DFT results

| Crystal | Symmetry | System | Functional | Remark | Result |
|---|---|---|---|---|---|
| rhombohedral SnMgTiTe4 | No. 160 | - | vdW-DF-C09 | doubtful: it includes the strain energy of another functional's geometry | formation energy -0.49 eV/atom |
| monoclinic Hf3ZrCN3 | No. 6 | +1.6% axial strain in the [100] direction | PBEsol | - | density of states within about 0.2 eV of the Fermi level 0.267 states/eV per atom; energy relative to the unstrained cell 4.669 meV/atom; uniaxial stress, positive in tension 8.209 GPa |
| orthorhombic ordered Al0.75In0.25N | No. 38 | ordered, space group Ima2 | SCAN | doubtful: it includes the strain energy of another functional's geometry | formation energy -1.20 eV/atom |
| monoclinic Na3YCl6 | No. 14 | - | r2SCAN | - | formation energy -2.31 eV/atom |